Simulation summary

When trigonal Y$_{2}$AsSb in P3m1, trigonal (P = 1.5 GPa) is calculated with AM05, the electronic density of states near the Fermi level (within about 0.2 eV) is 0.176 states/eV per atom.

In experiments on Cd0.75Hg0.25Te (alloy, F-43m), the optical gap is 1.15 eV (film, electrodeposited as x = 0.72, annealed at 300 C with Hg loss, optical absorption). When orthorhombic Cd$_{3}$HgTe$_{4}$ in Pmm2, orthorhombic is calculated with PBEsol, the calculated band-gap energy is 0.24 eV.

As measured, FeF3 (pyrochlore, Fd-3m) has an ordered moment of 3.32 μB (for Fe, neutron diffraction). We ran PBEsol on FeF3 in Pm-3m (spins parallel) and found that its spin polarization around the Fermi energy is -37.43 % and its largest on-site spin moment is 3.757 μB.

When cubic VTaMnGe in F-43m, cubic is calculated with SOGGA, the electronic density of states near the Fermi level (within about 0.2 eV) is 1.248 states/eV per atom, the mean Fermi velocity ⟨v$_{F}$⟩ is 2.460 10⁵ m/s, the elastic stiffness constant C$_{11}$ is 199.2 GPa, the elastic stiffness constant C$_{12}$ is 227.6 GPa and the elastic stiffness constant C$_{44}$ is 36.87 GPa.

We ran HSE06 on monoclinic Pd$_{4}$AuCuSn$_{4}$ in Pm, monoclinic (+2.4% axial strain in the [010] direction) and found that its calculated band-gap energy is 0.00 eV.

When monoclinic NaNCO in Cm, monoclinic is calculated with r2SCAN+rVV10, the effective mass of electrons is 0.64 mₑ.

When triclinic C$_{10}$H$_{14}$FeN$_{4}$O$_{12}$ in P-1, triclinic (P = 8 GPa) is calculated with LDA, the largest on-site spin moment is 3.599 μB.

When monoclinic InGa$_{3}$AlSb$_{5}$ in Cm, monoclinic ([1-100] axis strained by +3%, remaining dimensions unchanged) is calculated with PET-MAD-S 1.6 (machine-learned potential), the energy difference ΔE with respect to the unstrained lattice is 6.845 meV per atom and the uniaxial stress (tension positive) is 2.436 GPa.

When tetragonal TiW$_{3}$Co$_{8}$ in P-4m2, tetragonal is calculated with SevenNet-l3i5 (machine-learned potential), the average volume per atom is 12.1 Å3/atom.

When tetragonal TaNbCo$_{5}$Ni in P4/mmm, tetragonal is calculated with HSE12s, the electronic density of states near the Fermi level (within about 0.2 eV) is 0.359 states/eV per atom.

When orthorhombic La$_{3}$Ag$_{2}$NiGa$_{2}$Sn in Ima2, orthorhombic is calculated with r2SCAN+rVV10, the formation energy per atom is -0.53 eV/atom.

When tetragonal La$_{2}$Ga$_{2}$In$_{2}$O in I4/mmm, tetragonal is calculated with r2SCAN, the formation energy per atom is -0.94 eV/atom.